Simulation summary

Calculations on the reaction Al(EtCp)(CH3)2* → Al(CH3)2* + (EtCp)* on Al-terminated Ni2Al3(10-11) with rev-vdW-DF2 yield a Al-C distance in the transition state (breaking bond) of 2.60 Å, a magnitude of the transition state's imaginary frequency (rigid slab) of 51 cm-1, a net Bader charge on the adsorbate in the transition state of -1.85 e and a zero-point correction to the forward barrier of -0.01 eV.
With RPBE, we obtain for Be diffusion along the coincidence interface of Rh(111) with Ti-terminated TiN(111) (matched at 16:13 surface cells, rotated by 13.9°, TiN strained by -0.4% and -0.4%) (remark: the same calculation in r2SCAN missed its lab check; an idealized interface; metastable, as the host can rebuild around the defect) a segregation energy from its most stable site in bulk Rh (negative if bound) of -0.06 eV.
With DD-PBE0 on HSE06 geometries, we obtain for the complex formed by Li replacing Zn and Li replacing Zn in wurtzite zinc oxide (charge -1, spin 1/2, about C1 symmetry, nucleus: Zn with 4 O at 1.95 to 1.98 Å, 1.98 Å from the atom with the most spin) (remark: the isotropic part lacks core polarization) an isotropic ⁶⁷Zn hyperfine coupling a of -20.0 MHz and an axial ⁶⁷Zn hyperfine coupling b (A∥ = a + 2b) of -2.05 MHz.
With LDA on PBEsol geometries, we obtain for randomly placed Cr atoms on Ti sites in TiSi2 in Fddd (2.9 per 100 lattice sites, or 9% of the Ti sites) a density of states at the Fermi level of 0.32 states/(eV atom).